First-principles data

When C on O's site near the interface of amorphous SiO2 on amorphous InGaZnO4 (4.0 Å into the amorphous InGaZnO4 from interface 1) is calculated with HSE06 (remark: one site in one model; a metastable level; the glass itself may hold the carrier; includes a wider rearrangement of the stack; an unsure charge correction; this method missed its lab check), the trap energy ET − EV for the +5/+4 transition, with respect to the a-InGaZnO4 valence band is 0.47 eV.
We ran TASK on N on O's site near the interface of amorphous Al2O3 on amorphous InGaZnO4 (6.5 Å into the amorphous InGaZnO4 from interface 1) (remark: one site in one model; a metastable level in HSE06; the glass itself may hold the carrier; includes a wider rearrangement of the stack; an unsure charge correction; its depth differs with its charge; the same calculation in HSE06 missed its lab check) and found that its trap energy ET − EV for the +7/+6 transition, with respect to the a-InGaZnO4 valence band is 1.54 eV.
We ran HISS on substitutional carbon (C_O) with additional hydrogen near the a-HfO2/a-InGaZnO4 heterointerface (3.7 Å into the a-InGaZnO4 from interface 2) (remark: one site in one model; one charge is only metastable; the glass itself may hold the carrier; the passivant doesn't stay bonded at the defect; includes a wider rearrangement of the stack; its depth differs with its charge; the same calculation in HSE06 missed its lab check) and found that its trap energy ET − EV for the +5/+3 transition, with respect to the a-InGaZnO4 valence band is 4.40 eV.